Formula; Symmetry; System; Method; Remark; Result
the reaction ScCp2Cl(g) + 12 Al(CH3)2Cl(g) → Al3Sc(s) + 2 AlCp(g) + 6 Al(CH3)Cl2(g) + AlCl(g) + 18 CH3(g); -; -; rev-vdW-DF2; this method missed its lab check, putting depositions too far uphill; "electronic reaction energy 37.61 eV; reaction free energy with each gas at 1 bar (200 °C) 27.31 eV; reaction free energy with each gas at 1 bar (300 °C) 25.52 eV; reaction free energy with each gas at 1 bar (400 °C) 23.74 eV"
bulk Ru; P63/mmc; etch reaction Ru(s) + 2 HCl(g) + PMe3(g) → RuCl2(PMe3)(g) + H2(g); RPBE//r²SCAN+rVV10; "only r2SCAN+rVV10 has a lab check's verdict; another spin state is close in energy"; overall reaction energy per atom removed 0.92 eV